1. clean Cu(111) vs. SiOCH modelled as methylated a-SiO2 with 2.8 Si-CH3/nm² and 1.4 OH/nm², initial uptake of pentakis(dimethylamido)tantalum with no inhibitor, at 10 Pa precursor: transition-state theory on r²SCAN+rVV10 (no better than guessing on published processes) (remark: this method missed its lab check on sticking probabilities; first steps on ideal surfaces, not a film's selectivity; one patch of a glass that a learned potential made; the slab may have a lower form; this approach missed its lab check on selectivity; uptake on Cu(111) may be too high) log10 of the ratio of the uptake rate on Cu(111) to that on SiOCH at 150 °C 0.0, log10 of the ratio of the uptake rate on Cu(111) to that on SiOCH at 250 °C 0.0, log10 of the ratio of the uptake rate on Cu(111) to that on SiOCH at 350 °C -0.2